Calculated properties

Se on O's site in ZrO2 (Pca21) (on the 4a site with 3 Zr + 1 O neighbours at a mean 2.23 Å) was studied in DD-RSH-CAM (remark: this charge state isn't settled), where its distance between Se and its nearest neighbor Zr in the -2 charge state equals 2.49 Å, its displacement of Se from the lattice site in charge state -2 equals 0.45 Å, its distance between Se and its nearest neighbor Zr in the -3 charge state equals 2.50 Å, its displacement of Se from the lattice site in charge state -3 equals 0.42 Å, its distance between Se and its nearest neighbor Zr in the -4 charge state equals 2.48 Å and its displacement of Se from the lattice site in charge state -4 equals 0.46 Å.